DFT results

Formula; Space group; System; Theory; Result
InB₂P₃; No. 146; tin at the boron position (Sn_B) (4-fold site), 25% Sn; PBE; "lattice parameter a 6.467 Å; lattice parameter c 17.89 Å; mean dopant-site bond length (CN = 4) 2.683 Å; ΔV_atom/V_atom 11.09 %"
mercury(II) telluride (HgTe); No. 216; bismuth at the tellurium position (Bi_Te), 6.25% Bi; PBE; "lattice parameter a 6.664 Å; mean dopant-site bond length (CN = 4) 2.862 Å; ΔV_atom/V_atom 0.316 %"